the gas-phase ion-pair formation e⁻ + CoCp(SMe2) → CoCp⁻ + Me2S⁺ + e⁻ was studied in B2GP-PLYP-D3(BJ)//ωB97X-D3(BJ) (remark: not checked against measurements; a structure keeps a stray imaginary mode), where its thermochemical threshold energy at 0 K equals 9.27 eV.
Within ωB97M-V//ωB97X-D3(BJ), the gas-phase ion-pair formation e⁻ + Ta(NMe2)2 → Ta(NMe2)⁻ + NMe2⁺ (rearranged) + e⁻ (remark: not checked against measurements) is found to have a thermochemical threshold energy at 0 K of 9.47 eV.
the gas-phase dissociative ionization e⁻ + SiI(NMe2)3 → SiI(NMe2)2 + NMe2⁺ (rearranged) + 2 e⁻ was studied in r²SCAN-D4//ωB97X-D3(BJ) (remark: not checked against measurements), where its thermochemical threshold energy at 0 K equals 9.68 eV.
Within ωB97M-V//ωB97X-D3(BJ), the gas-phase dissociative electron attachment e⁻ + AsMe2(OiPr) → AsMe(OiPr) + CH3⁻ (remark: not checked against measurements) is found to have a thermochemical threshold energy at 0 K of 2.63 eV.
Within ωB97M-V//ωB97X-D3(BJ), the gas-phase ion-pair formation e⁻ + MgCp2(OH2) → MgCp(OH2)⁺ + Cp⁻ + e⁻ (remark: not checked against measurements) is found to have a thermochemical threshold energy at 0 K of 6.57 eV.
the gas-phase dissociative ionization e⁻ + WCl5(NMe3) → WCl4(NMe3) + Cl⁺ + 2 e⁻ was studied in r²SCAN-D4//ωB97X-D3(BJ) (remark: not checked against measurements), where its thermochemical threshold energy at 0 K equals 15.76 eV.
the TiF3(CO) + F⁻ channel of DEA to gaseous TiF4(CO) was studied in CCSD(T)//ωB97X-D3(BJ) (remark: not checked against measurements), where its thermochemical threshold energy at 0 K equals 2.28 eV.
Within ωB97M-V//ωB97X-D3(BJ), the gas-phase dissociative electron attachment e⁻ + NbCl5(thf) → NbCl4(thf)⁻ + Cl (thf: tetrahydrofuran) (remark: not checked against measurements; far from the other functionals) is found to have a thermochemical threshold energy at 0 K of 0.47 eV.
the gas-phase ion-pair formation e⁻ + Hf(SiH3)(NMe2)3 → Hf(SiH3)(NMe2)2⁺ + NMe2⁻ + e⁻ was studied in B2GP-PLYP-D3(BJ)//ωB97X-D3(BJ) (remark: not checked against measurements), where its thermochemical threshold energy at 0 K equals 9.67 eV.
Within ωB97M-V//ωB97X-D3(BJ), e⁻ + Pd(NH2)(acetylacetonate) → Pd(NH2)⁺ + acetylacetonate + 2 e⁻ in the gas phase (acac: acetylacetonato) (remark: not checked against measurements) is found to have a thermochemical threshold energy at 0 K of 10.51 eV.
the gas-phase dissociative electron attachment e⁻ + Co(EtCp)F → Co(EtCp) + F⁻ was studied in r²SCAN-D4//ωB97X-D3(BJ) (remark: not checked against measurements), where its thermochemical threshold energy at 0 K equals 2.20 eV.
Within PBE0-D3(BJ)//ωB97X-D3(BJ), the gas-phase dissociative ionization e⁻ + MnCp(CO)2(OH2) → MnCp(CO)2⁺ + H2O + 2 e⁻ (remark: not checked against measurements; a ground state's spin is unsure) is found to have a thermochemical threshold energy at 0 K of 7.14 eV.
Within ωB97M-V//ωB97X-D3(BJ), the gas-phase dissociative ionization e⁻ + TiCl2(NMe2)2 → TiCl2(NMe2) + NMe2⁺ (rearranged) + 2 e⁻ (remark: not checked against measurements) is found to have a thermochemical threshold energy at 0 K of 8.73 eV.
Within ωB97M-V//ωB97X-D3(BJ), the gas-phase dissociative electron attachment e⁻ + Zr(NMe2)3(SMe) → Zr(NMe2)2(SMe)⁻ + NMe2 (remark: not checked against measurements; a ground state's spin is unsure) is found to have a thermochemical threshold energy at 0 K of 3.60 eV.
the gas-phase dissociative ionization e⁻ + Hf(vinyl)(NMe2)3 → Hf(NMe2)3⁺ + C2H3 + 2 e⁻ was studied in PBE0-D3(BJ)//ωB97X-D3(BJ) (remark: not checked against measurements), where its thermochemical threshold energy at 0 K equals 9.00 eV.
the gas-phase dissociative electron attachment e⁻ + Cu(nacnac)(PF3) → Cu(PF3)⁻ + nacnac (nacnac: N,N'-dimethyl-2,4-pentanediiminato) was studied in r²SCAN-D4//ωB97X-D3(BJ) (remark: not checked against measurements), where its thermochemical threshold energy at 0 K equals 3.23 eV.
Within PBE0-D3(BJ)//ωB97X-D3(BJ), the gas-phase dissociative electron attachment e⁻ + Hf(CF3)(NMe2)3 → Hf(NMe2)3 + CF3⁻ (remark: not checked against measurements) is found to have a thermochemical threshold energy at 0 K of 2.07 eV.
the gas-phase dissociative ionization e⁻ + AsMe2(SiMe3) → AsMe2⁺ + SiMe3 + 2 e⁻ was studied in ωB97M-V//ωB97X-D3(BJ) (remark: not checked against measurements), where its thermochemical threshold energy at 0 K equals 10.64 eV.
the gas-phase dissociative ionization e⁻ + Si(OMe)3(dmp) → Si(OMe)2(dmp) + OCH3⁺ (rearranged) + 2 e⁻ (dmp: 3-dimethylaminopropyl) was studied in PBE0-D3(BJ)//ωB97X-D3(BJ) (remark: not checked against measurements), where its thermochemical threshold energy at 0 K equals 12.14 eV.
the gas-phase dissociative ionization e⁻ + V(NtBu)Br3 → VBr3 + NtBu⁺ (rearranged) + 2 e⁻ was studied in B2GP-PLYP-D3(BJ)//ωB97X-D3(BJ) (remark: not checked against measurements; the double hybrid and the other functionals disagree; an electronic state is unsure), where its thermochemical threshold energy at 0 K equals 11.53 eV.
Within CCSD(T)//ωB97X-D3(BJ), the gas-phase dissociative ionization e⁻ + BMe2(dmae) → BMe(dmae)⁺ + CH3 + 2 e⁻ (dmae: 2-dimethylaminoethoxo) (remark: not checked against measurements) is found to have a thermochemical threshold energy at 0 K of 7.84 eV.
Within ωB97M-V//ωB97X-D3(BJ), the gas-phase ion-pair formation e⁻ + Sc(NMe2)2(OH) → Sc(NMe2)2⁺ + OH⁻ + e⁻ (remark: not checked against measurements) is found to have a thermochemical threshold energy at 0 K of 9.15 eV.
Within CCSD(T)//ωB97X-D3(BJ), the gas-phase dissociative electron attachment e⁻ + SiCl3(OAc) → SiCl3⁻ + OAc (remark: not checked against measurements) is found to have a thermochemical threshold energy at 0 K of 2.18 eV.
Within B2GP-PLYP-D3(BJ)//ωB97X-D3(BJ), the gas-phase dissociative ionization e⁻ + BCpMe2 → BCpMe⁺ + CH3 + 2 e⁻ (remark: not checked against measurements) is found to have a thermochemical threshold energy at 0 K of 8.57 eV.
the gas-phase dissociative electron attachment e⁻ + As(NH2)(OtBu)2 → As(NH2)(OtBu) + OtBu⁻ was studied in PBE0-D3(BJ)//ωB97X-D3(BJ) (remark: not checked against measurements), where its thermochemical threshold energy at 0 K equals 1.44 eV.
Within CCSD(T)//ωB97X-D3(BJ), the gas-phase dissociative ionization e⁻ + Te(SMe)2 → Te(SMe) + SMe⁺ (rearranged) + 2 e⁻ (remark: not checked against measurements) is found to have a thermochemical threshold energy at 0 K of 9.99 eV.
Within CCSD(T)//ωB97X-D3(BJ), the gas-phase ion-pair formation e⁻ + SiCl3(NHtBu) → SiCl3⁻ + NHtBu⁺ (rearranged) + e⁻ (remark: not checked against measurements) is found to have a thermochemical threshold energy at 0 K of 6.67 eV.
the gas-phase dissociative ionization e⁻ + ZrH(vinyl)3 → Zr(vinyl)3⁺ (rearranged) + H + 2 e⁻ was studied in r²SCAN-D4//ωB97X-D3(BJ) (remark: not checked against measurements), where its thermochemical threshold energy at 0 K equals 8.44 eV.
the pyridine-loss channel leading to W(CO)5⁻ in gas-phase DEA to W(CO)5·py (py: pyridine) was studied in PBE0-D3(BJ)//ωB97X-D3(BJ) (remark: not checked against measurements), where its thermochemical threshold energy at 0 K equals -0.60 eV.
the gas-phase ion-pair formation e⁻ + WCl5(OSiMe3) → WCl4(OSiMe3)⁺ + Cl⁻ + e⁻ was studied in B2GP-PLYP-D3(BJ)//ωB97X-D3(BJ) (remark: not checked against measurements), where its thermochemical threshold energy at 0 K equals 6.54 eV.
the gas-phase ion-pair formation e⁻ + MoCl2(NCMe)2 → MoCl(NCMe)2⁺ (rearranged) + Cl⁻ + e⁻ (NCMe: acetonitrile) was studied in PBE0-D3(BJ)//ωB97X-D3(BJ) (remark: not checked against measurements), where its thermochemical threshold energy at 0 K equals 6.08 eV.
the gas-phase dissociative electron attachment e⁻ + Y(OH)(OiPr)2 → Y(OH)(OiPr)⁻ + OiPr was studied in r²SCAN-D4//ωB97X-D3(BJ) (remark: not checked against measurements), where its thermochemical threshold energy at 0 K equals 3.99 eV.